According to DFT-r2SCAN, Ba2PdCuAl6 [R-3m] (remark: metallic, and in good metals electrons carry most of the heat) has a bulk modulus divided by modulus of rigidity of 1.56, a longitudinal wave speed c$_L$ of 5.14 km s⁻¹, a shear wave velocity of 3.02 km s⁻¹, a mean acoustic wave velocity of 3.35 km s⁻¹, a Debye temp. of 352 K and a κ$_{min}$ of 0.78 W m⁻¹ K⁻¹.
At the DFT-r2SCAN level, intermetallic LaPtGa$_4$ [Cmcm] (remark: metallic, and in good metals electrons carry most of the heat) shows a bulk modulus divided by modulus of rigidity of 1.92, a longitudinal wave speed c$_L$ of 4.18 km s⁻¹, a shear wave velocity of 2.32 km s⁻¹, a mean acoustic wave velocity of 2.58 km s⁻¹, a Debye temp. of 286 K and a κ$_{min}$ of 0.68 W m⁻¹ K⁻¹.
According to DFT-r2SCAN, silver nitrate [R3m] has a bulk modulus divided by modulus of rigidity of 6.65, a longitudinal wave speed c$_L$ of 3.34 km s⁻¹, a shear wave velocity of 1.18 km s⁻¹, a mean acoustic wave velocity of 1.35 km s⁻¹, a Debye temp. of 174 K and a κ$_{min}$ of 0.60 W m⁻¹ K⁻¹.
At the DFT-r2SCAN level, intermetallic Y$_2$IrAl [P2$_1$/m] (remark: metallic, and in good metals electrons carry most of the heat) shows a bulk modulus divided by modulus of rigidity of 2.77, a longitudinal wave speed c$_L$ of 4.06 km s⁻¹, a shear wave velocity of 2.00 km s⁻¹, a mean acoustic wave velocity of 2.25 km s⁻¹, a Debye temp. of 234 K and a κ$_{min}$ of 0.55 W m⁻¹ K⁻¹.